Simulation summary

transition-state theory with Eckart tunneling on PBE0-D3(BJ)//ωB97X-D3(BJ) run on gas-phase reaction Al(CH3)3 + cyclo[OSiH2OSiH2] → Al(OSiH2OSiH2CH3)(CH3)2, second reactant: a molecular model of a siloxane ring of two Si; surface modeled: silica (remark: not checked against measurements; overstated, as the saddle lies below the reactants) finished: log10(k∞/cm³ molecule⁻¹ s⁻¹) at 100 °C = -9.5, log10(k∞/cm³ molecule⁻¹ s⁻¹) at 200 °C = -9.4, log10(k∞/cm³ molecule⁻¹ s⁻¹) at 300 °C = -9.6, log10(k∞/cm³ molecule⁻¹ s⁻¹) at 400 °C = -10.1